Simulation summary

1. Si1 Ti1 (#62), I trapped at a vacancy of Ti, I next to 6 Si and 4 Ti, host Si displaced off the lattice sites, including the vacancy's formation, I taken from I2 gas, removed Ti referred to the pure element: r²SCAN+rVV10 on rescaled r²SCAN geometries (remark: not checked against measurements) solution energy E_sol excluding zero-point energy 6.08 eV, dissolution energy with r2SCAN zero-point correction 6.11 eV
2. Ni2 Si1 (#62), calcium incorporated on the silicon sublattice (Ca_Si): PBEsol on r²SCAN geometries (remark: not checked against measurements) heat of solution of calcium (references: bulk Ca and bulk Si) 2.93 eV
3. Al1 C1 Ti2 (#194), Cl trapped at a vacancy of Al, Cl next to 6 Ti and 6 Al, including the vacancy's formation, Cl taken from HCl with release of H2, removed Al referred to the pure element: DFT-r2SCAN (remark: not checked against measurements) solution energy E_sol excluding zero-point energy 1.10 eV, dissolution energy including zero-point vibrational energy 1.08 eV
4. Rh1 Si1 (#62), sulfur at an interstitial site (Sᵢ), most stable site, S next to 1 Si and 3 Rh, host Si displaced off the lattice sites, S taken from S2 gas: PBEsol on rescaled r²SCAN geometries (remark: not checked against measurements) solution energy E_sol excluding zero-point energy 2.91 eV, dissolution energy with r2SCAN zero-point correction 2.97 eV
5. Al3 Ni2 (#164), beryllium incorporated on the nickel sublattice (Be_Ni), rich limits set by the pure elements or spontaneous vacancies, ignoring other compounds: optB86b-vdW on r²SCAN geometries (remark: not checked against measurements) Be impurity formation energy in the Ni-rich limit, referenced to bulk Be 1.38 eV, Be impurity formation energy in the Al-rich limit, referenced to bulk Be -0.16 eV
6. N1 Nb2 (#162), germanium incorporated on the niobium sublattice (Ge_Nb): DFT-r2SCAN (remark: not checked against measurements) heat of solution of germanium (references: bulk Ge and bulk Nb) 3.12 eV
7. excess Y atom dissolved in fluorosilicate glass (SiOF) at 7% F, charge +3, Fermi level at mid-gap, mean over cells' lowest sites: HSE06 on r²SCAN geometries (remark: not checked against measurements; the glass is a bond-switching model) E_sol vs. isolated Y atom -3.71 eV
8. interstitially incorporated Sn in amorphous La₂O₃, charge +2, Fermi level at mid-gap, mean over cells' lowest sites: PBEsol on r²SCAN geometries (remark: not checked against measurements; a learned potential made the glass; the glass settled further in some cells; this method may prefer other sites) dissolution energy relative to bulk Sn -0.56 eV, E_sol vs. isolated Sn atom -4.13 eV
9. C1 Mo2 (#60), bismuth incorporated on the molybdenum sublattice (Bi_Mo), rich limits set by the pure elements or spontaneous vacancies, ignoring other compounds: PBEsol on r²SCAN geometries (remark: not checked against measurements) Bi impurity formation energy in the Mo-rich limit, referenced to bulk Bi 5.27 eV, Bi impurity formation energy in the C-rich limit, referenced to bulk Bi 4.96 eV
10. Al1 Os1 (#221), tantalum incorporated on the osmium sublattice (Ta_Os): PBEsol on r²SCAN geometries (remark: not checked against measurements) heat of solution of tantalum (references: bulk Ta and bulk Os) 0.42 eV
11. Al2 Au1 (#225), molybdenum incorporated on the gold sublattice (Mo_Au): DFT-r2SCAN (remark: not checked against measurements) heat of solution of molybdenum (references: bulk Mo and bulk Au) 3.31 eV
12. C1 Hf1 (#225), rhodium incorporated on the hafnium sublattice (Rh_Hf): PBEsol on r²SCAN geometries (remark: not checked against measurements) heat of solution of rhodium (references: bulk Rh and bulk Hf) 4.48 eV
13. N1 V2 (#162), gallium incorporated on the vanadium sublattice (Ga_V): optB86b-vdW on r²SCAN geometries (remark: not checked against measurements) heat of solution of gallium (references: bulk Ga and bulk V) 2.71 eV
14. PtAl2 (Fm-3m), Rh on Pt's site, rich limits set by the pure elements or spontaneous vacancies, ignoring other compounds: RPBE on r²SCAN geometries (remark: not checked against measurements) Rh impurity formation energy in the Pt-rich limit, referenced to bulk Rh 0.69 eV, Rh impurity formation energy in the Al-rich limit, referenced to bulk Rh -1.94 eV
15. Ru2Al3 (I4/mmm), Y on Ru's site, rich limits set by the pure elements or spontaneous vacancies, ignoring other compounds: RPBE on r²SCAN geometries (remark: not checked against measurements) Y impurity formation energy in the Ru-rich limit, referenced to bulk Y 2.56 eV, Y impurity formation energy in the Al-rich limit, referenced to bulk Y 0.88 eV
16. C1 N1 Ti2 (#141), O trapped at a vacancy of C, O next to 6 Ti, one N atom moved from its own site to a site of C, including the vacancy's formation, O taken from H2O with release of H2, removed C referred to the pure element: PBEsol on rescaled r²SCAN geometries (remark: not checked against measurements) solution energy E_sol excluding zero-point energy -1.11 eV, dissolution energy with r2SCAN zero-point correction -1.33 eV
17. Si2 Zr1 (#63), B trapped at a vacancy of Si, the lowest of the inequivalent Si sites, B next to 2 Si, including the vacancy's formation, B taken from B2H6 with release of H2, removed Si referred to the pure element: RPBE on rescaled r²SCAN geometries (remark: not checked against measurements) solution energy E_sol excluding zero-point energy 0.53 eV, dissolution energy with r2SCAN zero-point correction 0.17 eV
18. interstitially incorporated Ir in amorphous HfAl₂O₅, charge +2, Fermi level at mid-gap, mean over cells' lowest sites: r²SCAN+rVV10 on r²SCAN geometries (remark: not checked against measurements; a learned potential made the glass; the glass settled further in some cells) dissolution energy relative to bulk Ir 3.28 eV, E_sol vs. isolated Ir atom -4.29 eV
19. Al1 C1 Ta2 (#194), B trapped at a vacancy of Ta, B next to 2 Al and 4 Ta, one Al atom moved from its own site to a site of Ta, including the vacancy's formation, B taken from α-rhombohedral B, removed Ta referred to the pure element: RPBE on rescaled r²SCAN geometries (remark: not checked against measurements; a site further from the vacancy may bind it more) solution energy E_sol excluding zero-point energy 4.12 eV
20. Pd2 Si1 (#189), niobium at an interstitial site (Nbᵢ): RPBE on r²SCAN geometries (remark: not checked against measurements; a lower, disordered structure isn't counted) dissolution energy of Nb, referenced to bulk Nb 1.25 eV
21. Al2 Cu1 (#140), calcium incorporated on the copper sublattice (Ca_Cu): PBEsol on r²SCAN geometries (remark: not checked against measurements) heat of solution of calcium (references: bulk Ca and bulk Cu) 3.08 eV
22. interstitially incorporated Ir in amorphous Y₂Si₂O₇, charge -1, Fermi level at mid-gap, mean over cells' lowest sites: DD-PBE0 on r²SCAN geometries (remark: not checked against measurements; a learned potential made the glass; the glass settled further in some cells) E_sol vs. isolated Ir atom -1.32 eV
23. C2 Si1 Ti3 (#194), indium incorporated on the carbon sublattice (In_C): PBEsol on r²SCAN geometries (remark: not checked against measurements) heat of solution of indium (references: bulk In, diamond-phase carbon) 7.41 eV
24. interstitially incorporated Mo in amorphous Sc₂O₃, charge 0, mean over cells' lowest sites: r²SCAN+rVV10 on r²SCAN geometries (remark: not checked against measurements; a learned potential made the glass) dissolution energy relative to bulk Mo 3.73 eV, E_sol vs. isolated Mo atom -2.26 eV